Calculated properties

DFT (r2SCAN) gives Fe2Ga2Ge3 (iron gallium germanide) (Pnma) a maximum on-site magnetic moment of 1.89 Bohr magnetons, a magnetisation μ0M of 0.00 T, a magnitude of the spin polarisation P at the Fermi energy of 0.00 % and a ferromagnetic stabilization energy relative to the lowest competing magnetic order of -81 meV per magnetic atom. r2SCAN+rVV10 gives MnZn2Ga2P4 (manganese zinc gallium phosphide) (Cm) a maximum on-site magnetic moment of 3.57 Bohr magnetons, a magnetisation μ0M of 0.12 T, a magnitude of the spin polarisation P at the Fermi energy of 38 % and a ferromagnetic stabilization energy relative to the lowest competing magnetic order of -31 meV per magnetic atom. r2SCAN+U predicts that Fe17O24 (iron oxide) (Pm) has a maximum on-site magnetic moment of 3.91 Bohr magnetons, a magnetisation μ0M of 0.00 T, a magnitude of the spin polarisation P at the Fermi energy of 0.00 % and a ferromagnetic stabilization energy relative to the lowest competing magnetic order of -218 meV per magnetic atom. r2SCAN+rVV10 gives BiCuVO4(O2) (P2_1/c) (remark: the magnetic order is undecided) a maximum on-site magnetic moment of 0.61 Bohr magnetons, a magnetisation μ0M of 0.10 T and a ferromagnetic stabilization energy relative to the lowest competing magnetic order of 0.0 meV per magnetic atom. DFT (r2SCAN) predicts that the Ni-Pt compound Ni9Pt (P4/mmm) has a maximum on-site magnetic moment of 0.85 Bohr magnetons, a magnetisation μ0M of 0.74 T, a magnitude of the spin polarisation P at the Fermi energy of 76 % and a ferromagnetic stabilization energy relative to the lowest competing magnetic order of 5 meV per magnetic atom. DFT-PBEsol gives K2Cu4Co2S5 (potassium copper cobalt sulfide) (I4/mmm) (remark: the magnetic order is undecided) a maximum on-site magnetic moment of 0.67 Bohr magnetons, a magnetisation μ0M of 0.08 T, a magnitude of the spin polarisation P at the Fermi energy of 23 % and a ferromagnetic stabilization energy relative to the lowest competing magnetic order of 0.0 meV per magnetic atom. r2SCAN+rVV10 gives Mn2Ta9S6 (P-62m) a maximum on-site magnetic moment of 0.90 Bohr magnetons, a magnetisation μ0M of 0.00 T, a magnitude of the spin polarisation P at the Fermi energy of 0.00 % and a ferromagnetic stabilization energy relative to the lowest competing magnetic order of -7 meV per magnetic atom. DFT-PBEsol predicts that Ca6GaGeN2 (Fm-3m) has a maximum on-site magnetic moment of 0.56 Bohr magnetons, a magnetisation μ0M of 0.00 T, a magnitude of the spin polarisation P at the Fermi energy of 0.00 % and a ferromagnetic stabilization energy relative to the lowest competing magnetic order of -39 meV per magnetic atom. DFT (r2SCAN) gives Mn2N3 (manganese nitride) (Cmc2_1) (remark: the magnetic order is undecided) a maximum on-site magnetic moment of 2.04 Bohr magnetons, a magnetisation μ0M of 0.00 T, a magnitude of the spin polarisation P at the Fermi energy of 0.00 % and a ferromagnetic stabilization energy relative to the lowest competing magnetic order of -2 meV per magnetic atom. r2SCAN+rVV10 gives Co3MnSe4 (I4/mmm) a maximum on-site magnetic moment of 4.23 Bohr magnetons and a magnetisation μ0M of 0.00 T. DFT (r2SCAN) gives the Mg-Hf-Mo compound MgHf3Mo (Pm-3m) a maximum on-site magnetic moment of 0.68 Bohr magnetons, a magnetisation μ0M of 0.07 T, a magnitude of the spin polarisation P at the Fermi energy of 12 % and a ferromagnetic stabilization energy relative to the lowest competing magnetic order of 5 meV per magnetic atom. DFT (r2SCAN) predicts that Ba2SrGe2 (P4/mbm) has a maximum on-site magnetic moment of 0.05 Bohr magnetons, a magnetisation μ0M of 0.00 T, a magnitude of the spin polarisation P at the Fermi energy of 0.00 % and a ferromagnetic stabilization energy relative to the lowest competing magnetic order of -9 meV per magnetic atom. DFT (r2SCAN) predicts that Nb2VO3 (niobium vanadium oxide) (P4mm) (remark: the magnetic order is undecided) has a maximum on-site magnetic moment of 1.26 Bohr magnetons, a magnetisation μ0M of 0.07 T and a magnitude of the spin polarisation P at the Fermi energy of 16 %. r2SCAN+rVV10 gives HfFe3Ag2As4 (P21/m) a maximum on-site magnetic moment of 2.90 Bohr magnetons, a magnetisation μ0M of 0.10 T, a magnitude of the spin polarisation P at the Fermi energy of 4 % and a ferromagnetic stabilization energy relative to the lowest competing magnetic order of -56 meV per magnetic atom. DFT (r2SCAN) gives Mn3Co2Ge5 (manganese cobalt germanide) (P2_12_12_1) a maximum on-site magnetic moment of 2.98 Bohr magnetons, a magnetisation μ0M of 0.00 T, a magnitude of the spin polarisation P at the Fermi energy of 0.00 % and a ferromagnetic stabilization energy relative to the lowest competing magnetic order of -16 meV per magnetic atom. DFT (r2SCAN) predicts that Sr2MgIrO6 (strontium magnesium iridium oxide) (I4/m) has a maximum on-site magnetic moment of 1.11 Bohr magnetons, a magnetisation μ0M of 0.00 T and a ferromagnetic stabilization energy relative to the lowest competing magnetic order of -83 meV per magnetic atom. DFT (r2SCAN) gives the Mg-Cr-Au compound Mg2CrAu (P4/mmm) a maximum on-site magnetic moment of 3.50 Bohr magnetons, a magnetisation μ0M of 0.24 T and a magnitude of the spin polarisation P at the Fermi energy of 5 %. r2SCAN+U gives CaZn3Fe8O16 (calcium zinc iron oxide) (C2) a maximum on-site magnetic moment of 3.99 Bohr magnetons and a ferromagnetic stabilization energy relative to the lowest competing magnetic order of -75 meV per magnetic atom. DFT (r2SCAN) predicts that Cr4AlC3 (P63/mmc) has a maximum on-site magnetic moment of 1.73 Bohr magnetons, a magnetisation μ0M of 0.00 T, a magnitude of the spin polarisation P at the Fermi energy of 11 % and a ferromagnetic stabilization energy relative to the lowest competing magnetic order of -46.1 meV per magnetic atom. r2SCAN+U predicts that MgNiSi2O6 (P2_1/c) has a maximum on-site magnetic moment of 1.72 Bohr magnetons, a magnetisation μ0M of 0.00 T and a ferromagnetic stabilization energy relative to the lowest competing magnetic order of -1 meV per magnetic atom. DFT (r2SCAN) predicts that LaBiFe2O6 (lanthanum bismuth iron oxide) (Pmc2_1) has a maximum on-site magnetic moment of 3.80 Bohr magnetons, a magnetisation μ0M of 0.00 T and a ferromagnetic stabilization energy relative to the lowest competing magnetic order of -284 meV per magnetic atom. r2SCAN+rVV10 predicts that Ru3Se5F2 (P2_1) has a maximum on-site magnetic moment of 0.84 Bohr magnetons, a magnetisation μ0M of 0.00 T and a ferromagnetic stabilization energy relative to the lowest competing magnetic order of -12 meV per magnetic atom. DFT (r2SCAN) predicts that CoFeNb2Te4 (cobalt iron niobium telluride) (P3m1) has a maximum on-site magnetic moment of 1.78 Bohr magnetons, a magnetisation μ0M of 0.00 T and a ferromagnetic stabilization energy relative to the lowest competing magnetic order of -23 meV per magnetic atom. DFT (r2SCAN) predicts that Ti4CoIr (P4/nbm) has a maximum on-site magnetic moment of 0.60 Bohr magnetons, a magnetisation μ0M of 0.00 T, a magnitude of the spin polarisation P at the Fermi energy of 0.00 % and a ferromagnetic stabilization energy relative to the lowest competing magnetic order of -21 meV per magnetic atom.